Calculated properties

- orthorhombic YF3 in Pnma, Ge on Y's site, with the pure elements as reservoirs: HSE06 hybrid DFT (remark: a hybrid suits this metal reservoir poorly; not checked against measurements) formation energy with the Fermi level at midgap 9.15 eV, stable charge state q at midgap E_F -1 e, E_f(q = +1, E_F = E_VBM) 5.24 eV, E_f(q = -1, E_F = E_VBM) 14.28 eV, E_f(q = -2, E_F = E_VBM) 22.89 eV, E_f(q = -3, E_F = E_VBM) 32.28 eV
- Si2ON2 in Cmc21, No. 36, point defect P_O: r2SCAN meta-GGA local magnetic moment on the P atom in charge state 0, within its PAW sphere 0.36 μ_B
- bare W(110), reaction Mo(NtBu)2(NMe2)2 → Mo(NtBu)(NMe2)2* + NtBu* (Mo(NtBu)2(NMe2)2 = bis(tert-butylimido)bis(dimethylamido)molybdenum) at a full inhibitor layer of trimethoxy(propyl)silane (bound by Si(nPr)(OMe)3 → SiC5H13O2* + CH2O* + ½ H2; 2.0 per nm²), 1.48 nm² cell, gas at 10 Pa: transition-state theory on rev-vdW-DF2//r2SCAN+rVV10 (remark: not checked against measurements; from a constrained structure, not a true saddle; its electronic state is in doubt; the final products' energy is unknown; with estimated vibrations) log10 of the net turnover frequency in s⁻¹ at 150 °C, neglecting competing reactions -95.4, log10 of the net turnover frequency in s⁻¹ at 250 °C, neglecting competing reactions -78.4, log10 of the net turnover frequency in s⁻¹ at 350 °C, neglecting competing reactions -66.9
- cyclo[CCCH2CH2CCCH2CH]* + O* → cyclo[CCCH2CHCCCHCH2]* + OH* on Rh(211): harmonic transition-state theory on r2SCAN+rVV10//rev-vdW-DF2 (remark: the same calculation in rev-vdW-DF2 missed its lab check on barriers; the slab's lower magnetic state isn't used) 200 °C forward rate constant per site at unit coverages, log10(k/s⁻¹) -0.6, 300 °C forward rate constant per site at unit coverages, log10(k/s⁻¹) 1.8, 400 °C forward rate constant per site at unit coverages, log10(k/s⁻¹) 3.5, log10 of the reverse rate coefficient in s⁻¹ per surface site at 300 °C, for unit coverages of the reacting species -0.6
- gas-phase dissociative electron attachment e⁻ + RuCpCl(CO) → RuCp(CO)⁻ + Cl: B2GP-PLYP-D3(BJ)//ωB97X-D3(BJ) (remark: not checked against measurements) 0 K thermochemical limit for the reaction 2.77 eV
- reaction Ni(cyclo[CCHCHCHCH])(Cp)* → Ni(Cp)* + cyclo[CCHCHCHCH]* on Ni-terminated δ-Ni2Si(100) (axes b < a < c): rev-vdW-DF2 (remark: this method missed its lab check) energy barrier for the surface reaction from the adsorbed initial state 0.58 eV
- MoCl4_ads + H_ads → MoCl3_ads + HCl_ads on the Si termination of hexagonal MoSi2(10-11): r2SCAN+rVV10//rev-vdW-DF2 (remark: the same calculation in rev-vdW-DF2 missed its lab check; the surface itself rearranges; the saddle is only one stage's, and another may be higher; DFT didn't follow the whole path) activation energy E_a (reference: reactants adsorbed separately) 1.21 eV
- interstitial H in amorphous In-Ga-Zn-O with an In:Ga:Zn atomic ratio of 2:1:1, N = 171 atoms, sample 1: HSE06 + transition-state theory with r2SCAN prefactors (remark: a learned potential made the glass; the activation energy is too high, to judge by measurements) activation energy of the defect's diffusivity at charge +1, 100 to 400 °C 1.10 eV, log10 of the pre-exponential factor of the diffusion coefficient in cm²/s, q = +1, from 100 to 400 °C -1.1
- reaction Ti(NH3)CpCl2* → Ti(HCl)(NH2)CpCl* on N/Ti-terminated TiN(100): optB88-vdW//rev-vdW-DF2 (remark: this method puts whole depositions too far uphill; close to its periodic image, so may depend on the cell's size) ΔE_r (each adsorbed species calculated separately) 1.38 eV
- monoclinic (P21/c) Hf0.5Zr0.5O2 with V on 12.5% of the cation sites and N on 6.25% of the anion sites, stress-free, one quasi-random Hf14Zr14V4O60N4 cell: r2SCAN meta-GGA (remark: not checked against measurements) minimum pseudocubic lattice parameter 5.112 Å, intermediate pseudocubic lattice constant 5.139 Å, long-axis lattice parameter of the pseudocubic cell 5.352 Å
- AlN(0001), with three F for every four top Al atoms, band of the Al-F stretch of F bonded to Al (3 modes per cell), 1.0 nm² cell: DFT (PBEsol) (remark: the slab has an unscreened polarization field) intensity-weighted harmonic frequency ΣI_iω_i/ΣI_i 792 cm⁻¹
- perovskite polymorph of LaLuO3, single-domain P21/m film, (001) orientation, biaxial strain of +1%, a ≤ b in pseudocubic notation, fixed cell at 0 K: r2SCAN+rVV10 with PBEsol's Born charges and ε∞ (remark: not checked against measurements) static relative permittivity ε_r (lowest principal value) 25.8, intermediate principal static relative permittivity 31.0, static relative permittivity ε_r (maximum principal value) 34.9
- Y adatom on substrate-free graphene with a V_2 (divacancy) defect: HSE06+rVV10 on r2SCAN+rVV10 geometries (remark: not checked against measurements; leaving the opening costs more) penetration barrier through the sheet from the landing site 2.43 eV
- O at an interstitial site of the asymmetric 104° (2 -3 5)/(-1 0 -1) grain boundary in NiSi with the MnP structure, number 2 of 156 candidate sites, most stable first, ranked by a machine-learned force field, solute areal density 0.79 nm⁻²: r2SCAN meta-GGA (remark: not checked against measurements; may depend on the cell's size) segregation energy relative to the most stable site in bulk NiSi (negative if bound) -2.70 eV
- zirconium vacancy on the Al/Zr-terminated (001) face of ZrAl in the CrB structure, without surface reconstruction: RPBE (remark: not checked against measurements; its lowest form is Al vacancy plus Al on Zr's site; uses lower magnetic states in which it wasn't relaxed; this ideal face wouldn't be stable in equilibrium) effective formation energy, measured from the perfectly stoichiometric bulk crystal at 300 °C 0.70 eV
- rutile GeO2 in P42/mnm, N on O's site, charge +2, spin 1/2, about C1 symmetry, nucleus: O with 3 Ge at 1.86 to 1.90 Å, 2.49 Å from the atom with the most spin: HSE06 hybrid DFT (remark: this charge is never the stable one) smallest-magnitude principal value of the ¹⁷O hyperfine tensor 0.50 MHz, ¹⁷O principal hyperfine coupling constant (middle by magnitude) 0.94 MHz, largest-magnitude principal value of the ¹⁷O hyperfine tensor -6.69 MHz, core-polarization contribution to the ¹⁷O isotropic hyperfine coupling constant 1.42 MHz
- the gas-phase dissociation SnMe2(OH)⁺ → SnMe2 + OH⁺: ωB97M-V//ωB97X-D3(BJ) (remark: not checked against measurements) ΔE_diss(0 K) 9.17 eV
- Q³ α-cristobalite SiO2(101) surface (4.9 SiOH nm⁻²), band of the wag of CH2 bonded to two C (one mode per cell) at the reacting site after the step O-H* + Si(nPr)(OMe)3 → O-Si(nPr)(OMe)2* + MeOH, supercell cross-section 1.6 nm²: rev-vdW-DF2 (remark: such values missed their lab check in r2SCAN+rVV10; the product may have lower forms) harmonic vibrational frequency 1323 cm⁻¹
- a free-standing (101) film of 8 cation layers cut from polar orthorhombic (Pca21) ZrO2, polar axis c, with 4 H2O taken up on each face per 37 Å² cell: r2SCAN+rVV10 (remark: not checked against measurements; it may have no barrier to the lower form; some molecules are loosely bound and turn easily; sensitive to the arrangement of H; only metastable; the k-mesh can miss a band edge) E_ea relative to the bulk conduction-band edge (positively polarised face) 0.23 eV, electron affinity E_vac − E_C (bulk E_C, surface with negative bound polarization charge) 3.14 eV
- an isolated pair of neutral Cu and Ag atoms, lowest electronic state found, relative to the separate atoms: scalar-relativistic MP2 (remark: not checked against measurements) interaction energy ΔE_int at 1.5 Å 13.29 eV, interaction energy ΔE_int at 1.6 Å 7.475 eV, interaction energy ΔE_int at 1.8 Å 1.376 eV, interaction energy ΔE_int at 2 Å -1.011 eV, interaction energy ΔE_int at 2.2 Å -1.794 eV
- monoclinic HfO2 (P21/c), epitaxially strained to the (011) plane of the polar phase at -2% biaxial strain, in its own lowest-energy orientation: r2SCAN meta-GGA (remark: not checked against measurements) ε_r^S (static, mean) 20.1, static permittivity normal to the film (at fixed strain, with its long axis at about 45° to the film's normal, its twofold axis in the film's plane and the normal within its acute angle) 17.3, average high-frequency dielectric constant ε_∞ 4.54, lowest principal clamped static permittivity ε^S 15.3, intermediate principal value of the clamped static dielectric tensor 20.5, highest principal component of the static clamped-strain permittivity 24.5
- gaseous BMeF, name: fluoro(methyl)boron: ωB97M-V//ωB97X-D3(BJ) root-mean-square (RMS) radius of the orbital from which the electron is removed in vertical ionization 1.4 Å
- ordered Hf0.5Zr0.5O2 in Pc, No. 7, Va_O–H_i complex, polar orthorhombic phase, Hf and Zr in alternate (001) planes, charge -2, spin 1/2, on the O site with 1 Hf and 2 Zr at a mean 2.11 Å, about C1 symmetry, nucleus: Hf with 7 O at 2.02 to 2.28 Å, 3.39 Å from the atom with the most spin: PBEsol on HSE06 geometries Voronoi spin population of the atom -0.009 electrons
- (Zn, Ti)-codoped w-GaN with Zn on 8.33% and Ti on 8.33% of cation sites, zero external stress, single Ga40Zn4Ti4N48 SQS cell, concerted ferroelectric switching via layered hexagonal geometry: r2SCAN+rVV10 (remark: this method missed its lab check; real films switch at far lower fields) forward intrinsic coercive field (maximum-slope estimate from the switching path) 33.1 MV/cm, E_c (intrinsic, max. path slope, backward) 31.8 MV/cm